DFT results

Crystal	Space group	System	measured	Method	Remark	Result
Cu1 O2 Rb3	P2₁/c	substitutional Ba impurity at the Rb site (Ba_Rb) (site 2 of 3), 1 out of 12	-	DFT (PBE)	-	calculated largest eigenvalue gap in the neighborhood of the Fermi level 1.399 eV; calculated energy gap between occupied and unoccupied states 0.000 eV
Cl6 Sn1 Tl2	Fm3̄m	(111) surface, film thickness 17.8 Å	-	DFT (LDA)	-	electron affinity 5.5 eV
SiO2	C2221	(110) surface, 4.4 Å film	SiO2 (phase not stated): mean surface energy = 0.287 J/m² (surface free energy in vacuo)	DFT (PBEsol)	doubtful: it includes the strain energy of another functional's geometry	γ_surf 0.6 J/m²
rutile (TiO₂)	-	neutral Ti monovacancy (V_Ti), 24 atoms per supercell	-	DFT (PBEsol)	doubtful: the moment doesn't fit the electron count, so bands are partly filled on this k-mesh	M_tot per cell 3.741 μB; largest atomic spin magnetic moment 0.671 μB
ordered W₀.₅Mo₀.₅	Cmmm	(100) surface, film thickness 9.4 Å	-	DFT (PBE)	-	work function Φ 4.0 eV
ZB InP	-	-	band gap = 1.35 eV (300 K)	DFT (r2SCAN)	-	calculated largest eigenvalue gap in the neighborhood of the Fermi level 1.039 eV; calculated energy gap between occupied and unoccupied states 1.039 eV
O1 S1 Ti2	Imm2	-	-	SevenNet-0 (machine-learned potential)	-	V/N 13 Å³/atom
Ge2 Pb1 Sn1	P4̄m2	substitutional P impurity at the Ge site (P_Ge), 25% P-doped	-	PBE+D3(BJ)	-	density of states within about 0.4 eV of the Fermi energy 0.298 states/eV per atom
ordered In₀.₄Al₀.₆As	Cm	neutral Al monovacancy (V_Al) (site 1 of 3), relative to the pure elements, supercell of 30 atoms	-	PET-OMat-S+D3(BJ) (machine-learned potential)	-	E_form 2.6 eV
Nb1 O5 Ta1	Pmc2₁	-	-	DFT (PBE)	-	calculated band-gap energy 2.7 eV
CaPbF4	P21/m	(010) surface, 3.8 Å film	-	PET-MAD-S 1.6 (machine-learned potential)	-	γ_surf 0.3 J/m²
cubic GaN	-	substitutional S impurity at the N site (S_N), 1 out of 16	-	SevenNet-l3i5 (machine-learned potential)	-	ΔE_sub 0.9 eV
Co1 Fe4 Ni2	R3̄m	-	-	MEAM (force field)	-	incompressibility 185 GPa
O9 Pb3 Sn2 Zr1	Amm2	-	-	DFT (r2SCAN)	-	harmonic average of the effective mass of holes over crystal directions 0.985 mₑ
θ-TaN	-	(112̄0) surface, film thickness 8.8 Å	-	PW91	-	density of states within about 0.2 eV of the Fermi energy 0.507 states/eV per atom
Ce1 Cu2 Ge1 Si1	I4mm	(100) surface, film thickness 4.1 Å	-	DFT (PBEsol)	-	γ_surf 1.7 J/m²